First-principles data

amorphous SiO2 with 4.1 OH per nm², reaction O-H* + MoCl5 → O-MoCl4* + HCl at a full inhibitor layer of 1,3-dimethylimidazol-2-ylidene (bound by IMe + H* → C5H9N2*; 0.7 per nm²), 1.45 nm² cell, gas at 10 Pa by transition-state theory on optB88-vdW//r²SCAN+rVV10 (remark: not checked against measurements; one patch of a glass that a learned potential made; the slab has a lower form; with estimated vibrations) => log10 of the net rate per site in s⁻¹, ignoring competing reactions (250 °C) -4.2, log10 of the net rate per site in s⁻¹, ignoring competing reactions (400 °C) -0.3, log10 of the net rate per site in s⁻¹, ignoring competing reactions (550 °C) 1.5
TiN(111) with θ(O) = 1 at the next N sites and θ(H) = 1/3 on top of the O, reaction Mo(CO)6 → Mo(CO)5* + CO, at a gas pressure of 10 Pa, in a 0.93 nm² simulation cell by transition-state theory on optB88-vdW//r²SCAN+rVV10 (remark: r2SCAN+rVV10 missed its lab check on sticking probabilities; the saddle may be that of another motion) => log10 of the net rate per site in s⁻¹, ignoring competing reactions (150 °C) -8.4, log10 of the net rate per site in s⁻¹, ignoring competing reactions (250 °C) -6.8, log10 of the net rate per site in s⁻¹, ignoring competing reactions (350 °C) -5.6, log10 of the net rate per site in s⁻¹, ignoring competing reactions (450 °C) -4.8
amorphous Al$_{2}$O$_{3}$ surface with an OH density of 7.2 nm⁻², reaction O-H* + Mo(NtBu)2(NMe2)2 → O-Mo(NtBu)2(NMe2)* + HNMe2 (Mo(NtBu)2(NMe2)2 = bis(tert-butylimido)bis(dimethylamido)molybdenum) at a full inhibitor layer of (dimethylamino)trimethylsilane (bound by SiMe3(NMe2) + H* → SiC3H9* + C2H7N; 2.7 per nm²), at a gas pressure of 10 Pa, in a 1.11 nm² simulation cell by transition-state theory on ωB97M-V//r²SCAN+rVV10 (remark: not checked against measurements; crowded by its periodic images; one patch of a glass that a learned potential made; the slab has a lower form; with estimated vibrations) => log10 of the net rate per site in s⁻¹, ignoring competing reactions (150 °C) -28.1, log10 of the net rate per site in s⁻¹, ignoring competing reactions (250 °C) -23.8, log10 of the net rate per site in s⁻¹, ignoring competing reactions (350 °C) -20.9
Ru(0001) (clean surface), reaction Hf(NEtMe)4 → Hf(NEtMe)3* + NEtMe* (Hf(NEtMe)4 = tetrakis(ethylmethylamido)hafnium) at a full inhibitor layer of 3-hexyne (bound by hexyne → C6H9* + ½ H2; 3.2 per nm²), at a gas pressure of 10 Pa, in a 1.57 nm² simulation cell by transition-state theory on r²SCAN+rVV10 (remark: not checked against measurements; from a constrained structure, not a true saddle; the final products' energy is unknown; the inhibitors move aside, over an unknown barrier; with estimated vibrations) => log10 of the net rate per site in s⁻¹, ignoring competing reactions (150 °C) -51.2, log10 of the net rate per site in s⁻¹, ignoring competing reactions (250 °C) -42.7, log10 of the net rate per site in s⁻¹, ignoring competing reactions (350 °C) -37.0
amorphous Si$_{3}$N$_{4}$ film surface with NH$_{2}$ and NH site densities of 4.3 and 4.3 nm⁻², respectively, reaction AlH3(NMe3) → AlH3* + NMe3 (AlH3(NMe3) = trihydrido(trimethylamine)aluminium), at a gas pressure of 10 Pa, in a 1.16 nm² simulation cell by transition-state theory on ωB97M-V//r²SCAN+rVV10 (remark: r2SCAN+rVV10 missed its lab check on sticking probabilities; its edge-sharing tetrahedra may be unusually reactive; one patch of a glass that a learned potential made; the saddle may be that of another motion; the slab has a lower form) => log10 of the net rate per site in s⁻¹, ignoring competing reactions (150 °C) 4.4, log10 of the net rate per site in s⁻¹, ignoring competing reactions (250 °C) 4.4, log10 of the net rate per site in s⁻¹, ignoring competing reactions (350 °C) 4.3, log10 of the net rate per site in s⁻¹, ignoring competing reactions (450 °C) 4.2
bare W(110), reaction HfI4 → HfI3* + I*, 1.13 nm² cell, gas at 10 Pa by transition-state theory on rev-vdW-DF2//r²SCAN+rVV10 (remark: this method missed its lab check on sticking probabilities; other bonds change too; the product can fall back, so it assumes a further step that takes 1 s) => log10 of the net rate per site in s⁻¹, ignoring competing reactions (150 °C) 0.2, log10 of the net rate per site in s⁻¹, ignoring competing reactions (250 °C) 0.1, log10 of the net rate per site in s⁻¹, ignoring competing reactions (350 °C) 0.1, log10 of the net rate per site in s⁻¹, ignoring competing reactions (450 °C) 0.1
amorphous HfO$_{2}$ surface with an OH density of 6.7 nm⁻², reaction MoO2Cl2 → MoO2Cl* + Cl* at a full inhibitor layer of trimethoxy(propyl)silane (bound by Si(nPr)(OMe)3 + H* → SiC5H13O2* + CH4O; 2.5 per nm²), at a gas pressure of 10 Pa, in a 1.19 nm² simulation cell by transition-state theory on HSE06-D3(BJ)//r²SCAN+rVV10 (remark: not checked against measurements; from a constrained structure, not a true saddle; in the adsorbed product the ligand only bridges to the surface; one patch of a glass that a learned potential made; the product can fall back, so it assumes a further step that takes 1 s; the top may be a constrained point on the way into the layer; with estimated vibrations) => log10 of the net rate per site in s⁻¹, ignoring competing reactions (250 °C) -1.0, log10 of the net rate per site in s⁻¹, ignoring competing reactions (400 °C) -3.9, log10 of the net rate per site in s⁻¹, ignoring competing reactions (550 °C) -5.6
bare Mo(110), reaction TaCl5 → TaCl4* + Cl* at a full inhibitor layer of aniline (bound by aniline → C6H6N* + ½ H2; 2.6 per nm²), less one molecule per cell,, 1.54 nm² cell, gas at 10 Pa by transition-state theory on optB88-vdW//r²SCAN+rVV10 (remark: not checked against measurements; the product can fall back, so it assumes a further step that takes 1 s; with estimated vibrations) => log10 of the net rate per site in s⁻¹, ignoring competing reactions (250 °C) -5.4, log10 of the net rate per site in s⁻¹, ignoring competing reactions (400 °C) -4.2, log10 of the net rate per site in s⁻¹, ignoring competing reactions (550 °C) -3.4